Formula, Space group, System, Functional, Remark, Result
Ru, P6₃/mmc, "free-standing 2.99 nm thick (0001) film, 14 atomic layers, with 7.9 F atoms/nm² adsorbed in an ordered layer on the top face, 300 K, current along [11-20], by projection on atomic spheres", r2SCAN, -, fraction of the ballistic conductance carried by layer 6 from the top 7.0 %; fraction of the ballistic conductance carried by layer 7 from the top 7.3 %; fraction of the ballistic conductance carried by layer 8 from the top 7.2 %; fraction of the ballistic conductance carried by layer 9 from the top 6.8 %; fraction of the ballistic conductance carried by layer 10 from the top 7.1 %; fraction of the ballistic conductance carried by layer 11 from the top 7.1 %
TiSi₂, Fddd, "free-standing 1.28 nm diameter [001] nanowire, with a the shortest axis and c the longest, 78 atoms per repeat, as Ti26Si52, 300 K, current along the wire, by projection on atomic spheres", r2SCAN, "partly reconstructed from the ideal cut; magnetic here, unlike the bulk, perhaps spuriously; functionals differ widely on its moments", "ballistic conductance projected onto the under-coordinated atoms, normalised to the total 75.0 %"
MoSi₂, I4/mmm, "free-standing 2 nm diameter [110] nanowire, 106 atoms per repeat, as Mo36Si70, 300 K, current along the wire, by projection on atomic spheres", r2SCAN, "magnetic here, unlike the bulk, perhaps spuriously; functionals differ widely on its moments; its moments gain little, and may vanish with more k-points; the k-mesh may miscount a channel", "ballistic conductance projected onto the under-coordinated atoms, normalised to the total 77.0 %"
CuAl₂, I4/mcm, "free-standing 1.12 nm thick (101) film, 18 atomic layers, both faces Al-terminated and cut 0.34 Å above the next Cu layer, with 4.3 H atoms/nm² adsorbed in an ordered layer on the top face, 300 K, current along [1-1-1], by projection on atomic spheres", r2SCAN, -, "G_ads/G_total (ballistic, adsorbed H) 0.5 %; layer-resolved ballistic conductance fraction (layer 1 from the top, Al plane) 2.4 %; layer-resolved ballistic conductance fraction (layer 2 from the top, Cu plane) 7.3 %; layer-resolved ballistic conductance fraction (layer 3 from the top, Al plane) 4.0 %; layer-resolved ballistic conductance fraction (layer 4 from the top, Al plane) 3.5 %; layer-resolved ballistic conductance fraction (layer 5 from the top, Cu plane) 8.7 %"
OsAl, Pm3̄m, "free-standing 1.21 nm diameter [110] nanowire, 36 atoms per repeat, as Al18Os18, 300 K, current along the wire, by projection on atomic spheres", r2SCAN, "magnetic here, unlike the bulk, perhaps spuriously; functionals differ widely on its moments", "ballistic conductance projected onto the under-coordinated atoms, normalised to the total 69.0 %"